Calculated properties

* MgO2 [Pa-3], +3% uniaxial strain along [001]: DFT (PBEsol) lowest optical phonon at the zone centre (negative if imaginary) 209.8 cm⁻¹
* cubic AlAs: MS2 calculated smallest direct gap 2.729 eV [expt.: smallest direct gap 3.02 eV]
* ScNi2In [#225]: HSE06 hybrid DFT density of states within about 0.2 eV of the Fermi level 0.443 states/eV per atom, mean Fermi velocity 6.906 10⁵ m/s
* HfZr2Rh [P4/mmm]: HSE06 hybrid DFT elastic constant C13 96.43 GPa, elastic constant C33 171.5 GPa, elastic constant C44 47.56 GPa, Poisson's ratio (Hill average) 0.343, longitudinal speed of sound in a polycrystal 4.434 km/s, transverse speed of sound in a polycrystal 2.170 km/s
* IrRh2P3I5Cl [#8]: r²SCAN+D3(BJ) mean distance from Rh to its 6 nearest neighbours 2.539 Å, mean distance from Ir to its 6 nearest neighbours 2.522 Å
* Mg3WN3 [#63]: r2SCAN meta-GGA (remark: without LO-TO splitting) highest zone-center phonon frequency 813 cm⁻¹
* La6LuScO2 [#225], (001) in-plane biaxial strain of +1%, no out-of-plane cell relaxation: WC density of states within about 0.2 eV of the Fermi level 0.927 states/eV per atom
* Li2SnO3 [#65]: SevenNet-0+D3(BJ) (machine-learned potential) volume 10.4 Å³ per atom
* NbNiSi2 [P4/nmm]: r2SCAN meta-GGA (remark: without LO-TO splitting) highest zone-center phonon frequency 394 cm⁻¹
* SrIn2I4 [#12], (010) in-plane biaxial strain of -0.8%: rVV10 volume 41.9 Å³ per atom
* In2AlNAs2 [#119], (001) in-plane biaxial strain of +0.5%: DFT (PBEsol) energy relative to the unstrained cell 0.319 meV/atom, mean in-plane stress, positive in tension 0.510 GPa
* SrBe2As2 [#139]: HSE06 hybrid DFT lattice constant a 3.782 Å, lattice constant c 12.87 Å, density 4.610 g/cm³, mean distance to the nearest neighbour 2.507 Å
* MgHgZn3S5 [R3m]: SG4 calculated band gap 0.98 eV
* B4N3P [#8]: r2SCAN meta-GGA formation energy -0.68 eV per atom
* GeSi5 [#119], P = 1 GPa: SCAN0 calculated band gap 1.85 eV
* BiAsO4 [#60]: RS-DDH+SOC calculated band gap 3.99 eV